Calculated properties

formula	symmetry	case	functional	remark	result
TiN(111), with a full layer of O in the places of the next N, and H on one O in three	-	In atom (in C2H6In; bonded to 2 C, and to 2 O of the surface) of the adsorbed product of the step O-H* + InMe3 → O-InMe2* + CH4, coverage 1.08 per nm²	PBEsol ΔSCF on r²SCAN+rVV10 geometries	its lab check passed, but had no case like this; an idealized termination; its calibration, in a metal, may not carry over; the product may have lower forms	BE(In 3d5/2) relative to the Fermi edge with single-line experimental calibration 445.06 eV
indium gallium oxide (amorphous, 1 In per 2 Ga)	-	Ga atom (bonded to 5 O at 1.83 to 2.32 Å), no defects, quench #6	r2SCAN	such values missed their lab check; a learned potential made the glass	⁷¹Ga NMR quadrupolar coupling parameter C_Q 26.5 MHz; electric-field-gradient (EFG) asymmetry η 0.54
a 6-atom Sn cluster on Si(100)-(2×1), with one H on each dimer atom	-	lowest form found, unreacted with the surface	r²SCAN+rVV10	this method missed its lab check; the intact adatom is only metastable	energy gain per atom on clustering of isolated adatoms (positive if clustering is favorable) 1.74 eV
the reaction Ir(EtCp)(cod)* + O* → Ir(EtCp)* + cyclo[CH(O)CH2CH2CHCHCH2CH2CH]* on Ir(111) precovered with 5.0 O per nm²	-	1.61 nm² cell, cod: 1,5-cyclooctadiene	optB88-vdW//rev-vdW-DF2	the same calculation in rev-vdW-DF2 missed its lab check on clean surfaces' barriers; DFT didn't follow the whole path	reaction barrier referenced to the separately adsorbed reactants 2.07 eV
bare anatase TiO2(101)	-	ordered monolayer of the thiol C6H5F9S (R-SH → RS* + H*, R = 1H,1H,2H,2H-perfluorohexyl, H* on a surface anion), 2.07 molecules per nm², 2 per cell	rev-vdW-DF2	this kind of calculation missed its lab check; protons moved, so the layer isn't quite the equation's product	ML thickness (top atom of uncoated substrate to top atom of film, leaving out H) 6.2 angstrom
monoclinic ZrO$_{2}$	-	niobium on the zirconium site paired with chlorine on the oxygen site, lowest-energy configuration for each charge state	r2SCAN	not checked against measurements	V$_{rel}$ (q = 0) 1.9 Å3
the reaction ScI3* + Al* → ScI2* + AlI* on Al/Sc-terminated Al3Sc(111) precovered with 16.4 Al per nm²	-	1.16 nm² cell	r²SCAN+rVV10//rev-vdW-DF2	the same calculation in rev-vdW-DF2 missed its lab check on clean surfaces' barriers; the surface itself rearranges	change in transition-state energy from the clean surface, with both energies relative to the gas 0.73 eV
HfZrO$_{4}$	Pc, monoclinic	nitrogen on the oxygen site paired with lanthanum on the hafnium site, polar orthorhombic phase, Hf and Zr in alternate (001) planes, charge +2, at a 4-fold site of O, C1 symmetry, local vibrational mode: the highest of 2	r2SCAN	-	mode kinetic energy fraction on the defect N 0.55; normalized kinetic energy distribution (KED) weight in the mode for a neighboring O atom 1.44 Å away from the defect's N 0.26; normalized kinetic energy distribution (KED) weight in the mode for a neighboring O atom 1.45 Å away from the defect's N 0.18
α-cristobalite SiO$_{2}$(101) with 4.9 single Si-OH groups per nm²	-	reaction O-La(C5H5)2* + O3 → O-La(C5H5)(C5H5O3)* (oxidant's insertion; following O-H* + LaCp3 → O-La(C5H5)2* + CpH; the grafted La is bonded to two O and two OH of the surface), 1.63 nm² slab cell	transition-state theory on RPBE//r²SCAN+rVV10	not checked against measurements; one determinant describes ozone poorly; other bonds change too; this method's largest rise lies between other states	common logarithm of the barrier-crossing frequency per free site, in s⁻¹, from the gas at 1 Torr and 100 °C -2.2; common logarithm of the barrier-crossing frequency per free site, in s⁻¹, from the gas at 1 Torr and 200 °C -1.5; common logarithm of the barrier-crossing frequency per free site, in s⁻¹, from the gas at 1 Torr and 300 °C -1.0; common logarithm of the barrier-crossing frequency per free site, in s⁻¹, from the gas at 1 Torr and 400 °C -0.6
HF-modified (0.9 nm⁻²) reconstructed a-InGaZnO$_{4}$ surface with OH	-	recoil ejection of F from the surface, T = 0 K, cell area A = 1.16 nm², E$_{recoil}$ = 5.699 eV, outward and ⊥ surface, F bound to 1 surface Ga, height −0.22 Å relative to the topmost atom, single trajectory	r²SCAN molecular dynamics	the fragment may still share charge with the slab where its flight was stopped; a learned potential made the glass	magnetization integrated over the atomic spheres of the F at 7.27 fs 0.00 Bohr magnetons; magnetization integrated over the atomic spheres of the F at 15.44 fs 0.00 Bohr magnetons; magnetization integrated over the atomic spheres of the F at 24.42 fs 0.00 Bohr magnetons; magnetization integrated over the atomic spheres of the F at 33.42 fs 0.00 Bohr magnetons; magnetization integrated over the atomic spheres of the F at 45.42 fs 0.28 Bohr magnetons; magnetization integrated over the atomic spheres of the F at 57.42 fs 0.36 Bohr magnetons
GeH$_{4}$ adsorbate on a clean wurtzite ZnO(10$\bar{1}$0) slab	-	not dissociated, surface concentration 0.75E14 cm-2	HSE06-D3//r²SCAN+rVV10	not checked against measurements; at best metastable, as a reacted form is lower in r2SCAN+rVV10	adsorption energy, negative when adsorption is favourable -0.54 eV
reaction H2* + Br* → HBr* + H* on Si-terminated ZrSi2(021) (axes c < a < b)	-	-	optB88-vdW//rev-vdW-DF2	the same calculation in rev-vdW-DF2 missed its lab check	reaction barrier referenced to the separately adsorbed reactants 1.36 eV
the reaction Si2H6* → SiH3SiH2* + H* on Ni-terminated δ-Ni2Si(100) (axes b < a < c) precovered with 5.7 Cl per nm²	-	1.05 nm² cell	optB88-vdW//rev-vdW-DF2	the same calculation in rev-vdW-DF2 missed its lab check on clean surfaces' barriers; the barrier may be too high, as the path starts above the reactants' lowest state; the saddle has no imaginary mode on a rigid slab	energy of the activated complex relative to the reactant in the gas phase -0.79 eV; change in transition-state energy from the clean surface, with both energies relative to the gas 1.88 eV
amorphous In-Ga oxide (In:Ga = 1:1)	-	O atom (bonded to 1 In and 3 Ga; 3.21 Å from the defect) at an O vacancy holding one H (charge -1; as H on metal; the missing O was bonded to 3 In and 1 Ga; nearest metals Ga at 1.7 Å, In at 2.0 Å, In at 2.4 Å, In at 2.7 Å and In at 2.9 Å)	r2SCAN	such values missed their lab check; a learned potential made the glass; the structure isn't a minimum in HSE06; it may ionize in a larger cell; metals trap two of the electrons, and in HSE06 such forms are almost never as stable as charge +1	NQCC C_Q for ¹⁷O -2.76 MHz; electric-field-gradient (EFG) asymmetry η 0.60
monoclinic HfO2	P21/c	Ti on Hf's site next to interstitial N, charge +2, spin 1/2, about C1 symmetry, nucleus: O with 4 Hf at 2.08 to 2.26 Å, 2.46 Å from the atom with the most spin	PBEsol on HSE06 geometries	-	¹⁷O Fermi contact term -10.8 MHz; anisotropic ¹⁷O hyperfine coupling constant b (A∥ = a + 2b) -3.18 MHz; eQV_zz/h at the ¹⁷O nucleus -1.07 MHz; spin-up minus spin-down electron count in the atom's Voronoi cell 0.019 electrons
amorphous In-Zn oxide (In:Zn = 1:5)	-	O atom (of a hydroxyl; neighbours Zn at 2.04 Å (which has 4 O), Zn at 2.13 Å (4 O), Zn at 2.17 Å (5 O); H at 0.975 Å; 0.97 Å from the defect) at interstitial H (charge +1; as a hydroxyl; nearest metals Zn at 2.4 Å, Zn at 2.4 Å, Zn at 2.5 Å, Zn at 2.8 Å and Zn at 2.8 Å)	LAK with a full core hole on r²SCAN geometries	such values missed their lab check; a learned potential made the glass	E$_{onset}$(with defect) − E$_{onset}$(without defect) for the same atom's O K-edge absorption 2.00 eV; O K-edge XAS spectral centroid relative to that of the same atom in the absence of the defect 0.63 eV
CuCl bulk	F-43m	etch reaction CuCl(s) + pyridine(g) → CuCl(py)(g) (py = pyridine)	r²SCAN+rVV10	-	energy of the overall reaction per atom removed 0.38 eV
AlCpCl2 adsorbed on Al/Cu-terminated θ-CuAl2(101)	-	-	detailed balance with unit sticking on r²SCAN+rVV10//rev-vdW-DF2	the same calculation in rev-vdW-DF2 missed its lab check on binding energies	log10 of the rate constant for desorption in s⁻¹ at 200 °C -1.5; log10 of the rate constant for desorption in s⁻¹ at 300 °C 1.7; log10 of the rate constant for desorption in s⁻¹ at 400 °C 3.9
Zn diffusion in bulk hcp Ru	-	-	RPBE	the same calculation in r2SCAN missed its lab check	energy penalty for substitutional occupancy by Zn relative to its most stable state there 0.00 eV; relative stability of the Zn_Ru–V_Ru pair (energy above the most stable Zn state there) 2.38 eV
ferroelectric Pca2_1 ZrO$_{2}$(111) film sandwiched between Ru(0001) electrodes under short-circuit conditions	-	6 cation planes thick, hcp Ru strained to fit the film, abrupt single-domain model, polarization counted from cubic fluorite, with 1/2 O added for each outermost cation at its top interface, polarized away from the top interface	PBEsol on r²SCAN+rVV10 geometries	not checked against measurements	change in electron barrier height at the top interface relative to the stoichiometric interface 0.42 eV
the gas-phase ligand exchange Sn(CH3)4 + AlCl3 → Sn(CH3)3Cl + Al(CH3)Cl2	-	-	PBE0-D3(BJ)//ωB97X-D3(BJ)	not checked against measurements; the saddle lies below the separated products	enthalpy of the singlet transition state relative to the separated reactants at 298 K -3.3 kJ/mol
gas-phase reaction Hf(CH3)2Cp2 + SiCl(OSiH3)3 → Hf(CH3)2CpCl + Si(OSiH3)3(cyclo[CHCHCHCHCH])	-	second reactant: a molecular model of a chloride; surface modeled: silica	ωB97M-V//ωB97X-D3(BJ)	not checked against measurements	ΔH$_{TS}$ (298 K, singlet, step 1 of 2, vs. separated reactants) 143.4 kJ/mol
the reaction RuH2(PF3)4* → RuH2(PF3)3* + PF3* on Al-terminated RuAl(100) precovered with 1.9 CH3CH(CH2)CH3 per nm²	-	1.61 nm² cell	rev-vdW-DF2	this method missed its lab check on clean surfaces' barriers; the clean surface's value is doubtful; further bonds break past the saddle	change in transition-state energy from the clean surface, with both energies relative to the gas 0.45 eV
amorphous In-Zn oxide (In:Zn = 5:1)	-	O atom (bonded to 3 In and 1 Zn; 2.96 Å from the defect) at two interstitial H from a split H2 (charge 0; as one H on metal and a hydroxyl; the metals nearest to either H are In at 1.8 Å, Zn at 2.3 Å, Zn at 2.4 Å, In at 2.8 Å and In at 2.8 Å)	r2SCAN	such values missed their lab check; a learned potential made the glass	NQCC C_Q for ¹⁷O 2.45 MHz; electric-field-gradient (EFG) asymmetry η 0.84
3-atom Ni nanocluster on the (0001) face of 4H-SiC, with one hydrogen atom bound to each outermost silicon atom	-	energetically lowest form found, including reactive binding to the surface	r²SCAN+rVV10	this method missed its lab check; it reacts with the surface, and a lower structure may well be missing	energy gain per atom on clustering of isolated adatoms (positive if clustering is favorable) 0.40 eV; excess energy per atom relative to the bulk metal 1.58 eV; per-atom atomisation energy of the adsorbed cluster into gas-phase atoms, leaving the clean slab 3.27 eV
reaction Si$_{2}$H$_{6}$* → SiH$_{3}$SiH$_{2}$* + H* on Si-terminated TaSi$_{2}$(10$\bar{1}$2) precovered with 7.9 CH$_{3}$O per nm²	-	simulation cell of 1.53 nm² in the surface plane	rev-vdW-DF2	this method missed its lab check on clean surfaces' barriers; the layer has a lower arrangement that the search missed; the surface itself rearranges; counts from the reactant's rearranged layer; the top may be too high, as its layer is in a higher form than the reactant's; the search may have missed a lower arrangement of the layer; may include a further rebuilding of the surface; the barrier may be far too high, as the top wasn't joined to the reactant; any barrier to entering the layer is left out; no saddle, as the path falls straight to the products	barrier along the proposed path, relative to the gas-phase reactant 0.38 eV
HBr adsorbed on amorphous Ta2O5 with 4.7 OH per nm²	-	coverage 0.79 per nm², intact	r²SCAN+rVV10	one small patch, and a learned potential made the glass; the surface is metastable, as it has a lower form; at best metastable, as a reacted form is lower in r2SCAN+rVV10	adsorbate charge state from Bader charge analysis (net charge, electron gain negative) -0.02 e; adsorption-induced vacuum level shift 0.32 eV
protonolysis reaction AlF$_{3}$(g) + HBr(g) → AlBrF$_{2}$(g) + HF(g)	-	-	PBE0-D3(BJ)//ωB97X-D3(BJ)	the same calculation in ωB97M-V missed its lab check on activation energies; the saddle lies below the separated products	enthalpy of the singlet transition state relative to the separated reactants at 298 K -31.3 kJ/mol
wurtzite AlN	-	hafnium on the aluminum site paired with germanium on the aluminum site, lowest-energy configuration for each charge state	HSE06	not checked against measurements	ε(-1/-2) − E$_{VBM}$ at ΔV/V = -1.5% (hydrostatic) 5.375 eV; ε(-1/-2) − E$_{VBM}$ at ΔV/V = +1.5% (hydrostatic) 5.289 eV; Fermi level above E$_{V}$ at which the stable charge state changes between -1 and -2, with -2% biaxial strain in the (001) plane 5.542 eV; Fermi level above E$_{V}$ at which the stable charge state changes between -1 and -2, with +2% biaxial strain in the (001) plane 5.076 eV; (-1/-2) charge transition level above the VBM at -1% strain under uniaxial stress along [100], most favorable defect orientation 5.367 eV; (-1/-2) charge transition level above the VBM at +1% strain under uniaxial stress along [100], most favorable defect orientation 5.278 eV
BAs	F$\bar{4}$3m, cubic	Ge_B at the B core of the 30° Shockley partial dislocation, Burgers vector 1/6⟨112⟩, line along ⟨110⟩, glide plane (111), core structure: glide set, with its core atoms paired along the line, one defect per 13.5 Å of line	r2SCAN	this method missed its lab check in Si; includes the potential of a charged line, which depends on the cell	dislocation binding energy for a Fermi level 0.11 eV above the valence band maximum, positive if attractive 0.98 eV; dislocation binding energy for a Fermi level 0.7 eV above the valence band maximum, positive if attractive 0.98 eV
the reaction CNH2* → NH2* + C* on Al-terminated NiAl(100)	-	-	RPBE//rev-vdW-DF2	-	activation barrier relative to the adsorbed reactant 0.41 eV
the gas-phase oxidative addition RuH2(PF3)3 + SiH2Cl2 → RuH3(SiHCl2)(PF3)3	-	-	ωB97M-V on a saddle from the learned potential OrbMol-v2	not checked against measurements; DFT didn't confirm this saddle	electronic energy of the transition structure in step 2 of the 2-step singlet mechanism referenced to the isolated reactants -118.1 kJ/mol